Calculated properties

| Compound | Case | Theory | Remark | Result |
|---|---|---|---|---|
| bilayer of GaSe-type In2SeTe (Se-In-In-Te from the bottom) in AbbA CaaC stacking | site order: bottom to top, uppercase = anion | HSE06-D3(BJ) on r2SCAN+rVV10 geometries | not checked against measurements; sensitive to the layer spacing, which this method didn't relax | ΔE vs. AbbA BccB stacking 6.70 meV per unit cell |
| bilayer of GaSe-type In2SSe (Se-In-In-S from the bottom) on GaSe-type In2SSe (S-In-In-Se from the bottom) midway between AbbA BccB and AbbA CaaC stacking | site order: bottom to top, uppercase = anion | r2SCAN+rVV10 | not checked against measurements | ΔE vs. AbbA BccB stacking 16.67 meV per unit cell; vertical distance between the nearest atomic planes of adjacent layers 3.282 Å |
| bilayer of GaSe-type GaInS2 (S-Ga-In-S from the bottom) with its upper layer shifted 5/6 of the cell's long diagonal from AbbA AbbA stacking | sites lettered from the bottom, anions in capitals, AbbA BccB is at 1/3 | r2SCAN+rVV10 | not checked against measurements | ΔE vs. AbbA BccB stacking 47.15 meV per unit cell; vertical distance between the nearest atomic planes of adjacent layers 3.489 Å; potential step (top vacuum minus bottom vacuum) -771.5 mV |